Calculated properties

Compound  Space group  experimental value  Method  Remark  ΔEf [eV per atom]
Ru11Si5  Pm-3m  -  optB88-vdW  doubtful: it includes the strain energy of another functional's geometry  -0.06
CuAl  Cmcm  CuAl (η2, C2/m): formation enthalpy -39.9 kJ/mol  PBEsol  -  -0.19
Mg5Zn2Se3Te4  R3m  -  r2SCAN  -  -1.07
ScIrRu2  P4/mmm  -  LDA  -  -0.24